Re_3 on bare Ge(100)-p(2×2) with tilted (buckled) dimers, lowest-energy motif found, surface reactions not excluded; r2SCAN+rVV10 (remark: may include a change of the surface itself; an atom lies within the surface; the lowest form lies wholly beneath the top layer; it reacts with the surface, and a lower structure may well be missing); shortest Re-Re distance within the cluster: 2.48 Å; shortest distance to a surface Ge atom: 2.44 Å; net Bader charge on the cluster: -0.08 e; net Hirshfeld spin moment on the cluster: 0.6 μB; adhesion energy against the free cluster frozen in this shape (positive if bound): 14.84 eV